{"formula": "gas-phase reaction ZrCp(OiPr)3 → ZrCpH(OiPr)2 + Me2CO", "xc": "PBE0-D3(BJ)", "remark": "not checked against measurements", "reaction enthalpy ΔHr at T = 298 K [kJ/mol]": 206.2, "ΔS_rxn at 298 K and 1 bar [J/(mol K)]": 169}
{"formula": "gaseous FeBr2(CO)", "case": "name: dibromo(carbonyl)iron", "xc": "r2SCAN-D4//ωB97X-D3(BJ)", "remark": "not checked against measurements", "vertical IP [eV]": 8.99, "adiabatic ionization energy (AIE) [eV]": 8.84, "adiabatic electron affinity (EA_a) [eV]": 2.93, "VDE (anion) [eV]": 3.15}
{"formula": "TiSi₂(001) (Strukturbericht C54, clean surface)", "case": "Cl atom (bonded to Ti of the surface; one of 3 alike) of reacted Si2Cl6 (split into Cl2Si2 (on Si and Ti), 3 × Cl (on Ti) and Cl (on Si and Ti)), θ = 0.64 nm⁻²", "xc": "RPBE ΔSCF on r2SCAN+rVV10 geometries", "remark": "not checked against measurements; the thin slab distorts; the surface is metastable, as it has a lower form; other products may be lower", "Cl 2p3/2 CLS vs. Si-bonded Cl in gas-phase Si₂Cl₆ (WF of the adsorbate-free surface added) [eV]": -4.88}
{"formula": "gas-phase ion-pair formation e⁻ + SiH2(nBu) → SiH2⁻ + nBu⁺ (rearranged) + e⁻", "xc": "B2GP-PLYP-D3(BJ)//ωB97X-D3(BJ)", "remark": "not checked against measurements", "thermochemical threshold at 0 K [eV]": 8.66}